DFT results

| Compound | Space group | System | Method | Remark | Result |
|---|---|---|---|---|---|
| Ta7Mo | No. 139 | (100) surface plane, 11.5 Å thick | LDA | - | density of states within about 0.2 eV of the Fermi energy 1.218 states/eV per atom |
| Ba3SnCl2 | - | (010) film, about 10 Å thick (on the ordered crystal's own axes), with Pb for the outermost Ba | BLYP | - | density of states within about 0.2 eV of the Fermi energy 0.302 states/eV per atom |
| Nb2CN | No. 156 | (11-20) surface plane, 6.2 Å thick | PBEsol | - | density of states within about 0.2 eV of the Fermi energy 0.517 states/eV per atom |
| RbAmO2F2 | No. 166 | - | PBEsol | doubtful | density of states within about 0.2 eV of the Fermi energy 0.938 states/eV per atom; degree of spin polarisation around EF 100 % |